First-principles data

Formula	Space group	Functional	Twice the first moment of the Eliashberg function α²F(ω) [meV²]	ω_log (r2SCAN) [meV]
Ga4CuPd3	R3	r2SCAN	53	12.8